DFT results

orthorhombic LaCuGaAl$_2$ in Imm2, no. 44 by MACE-MPA-0 (machine-learned potential) (remark: without LO-TO splitting) -> highest phonon wavenumber at q = 0 (without LO–TO splitting) 301 1/cm
tetragonal IrIn$_6$ in P4/mmm, no. 123, at 3 GPa by DFT-r2SCAN (remark: without LO-TO splitting) -> highest phonon wavenumber at q = 0 (without LO–TO splitting) 172 1/cm
orthorhombic GaO (gallium(II) oxide) in Imm2, no. 44 by DFT-PBEsol (remark: without LO-TO splitting) -> highest phonon wavenumber at q = 0 (without LO–TO splitting) 619 1/cm
LiIrSe₂ in P3̄m1, at the lattice parameters of LiIrS₂ by DFT (LDA) (remark: without LO-TO splitting) -> highest phonon wavenumber at q = 0 (without LO–TO splitting) 413 1/cm
monoclinic HfZr$_2$N in C2, no. 5, +1% uniaxial strain along [100] by DFT-PBEsol (remark: without LO-TO splitting) -> highest phonon wavenumber at q = 0 (without LO–TO splitting) 517 1/cm
rhombohedral MgSnSe$_2$ in R-3m, no. 166, at 2 GPa by SevenNet-0 (machine-learned potential) (remark: without LO-TO splitting) -> highest phonon wavenumber at q = 0 (without LO–TO splitting) 275 1/cm
monoclinic LuTaSe$_4$ in P2/c, no. 13, -1% uniaxial strain along [010] by DFT-r2SCAN (remark: without LO-TO splitting) -> highest phonon wavenumber at q = 0 (without LO–TO splitting) 268 1/cm
rhombohedral BaCuInSn in R3m, no. 160 by DFT-PBEsol (remark: without LO-TO splitting) -> highest phonon wavenumber at q = 0 (without LO–TO splitting) 167 1/cm